Simulation summary

Formula, Symmetry, System, Functional, Remark, Result
Ru, P63/mmc, "Al-F complex (substitutional Al and off-center substitutional F on two Ru sites), 3.19 Å pair in a 96-site cell, parent sites 2.65 Å apart, no host atom common to both first shells, F–Ru coordination number 3", PBEsol on rescaled r²SCAN geometries, "the same calculation in r2SCAN missed its lab check on indium's pairs in Cu and Ag; may include binding to the vacancy beside F; the interaction reaches far, so further shells and periodic images may matter", "E_bind (> 0 attractive, < 0 repulsive) 0.268 eV"
Cu, Fm-3m, "Al_Cu–W_Cu defect pair, supercell size: 108 sites", RPBE on rescaled r²SCAN geometries, the same calculation in r2SCAN missed its lab check on indium's pairs in Cu and Ag; may not be converged with the k-mesh, E_bind for the most energetically favourable geometry found (positive if bound) 0.098 eV